TbErAg2Se4 (Cmm2), V_Se, at (0, 0.3, 0.28) on a 4e lattice site; r2SCAN with HSE06 band edges (remark: further charges may be stable; 4f levels left out); charge-state transition level (2+/0) referenced to the VBM 0.62 eV; charge-state transition level (2+/0) under the CBM 1.20 eV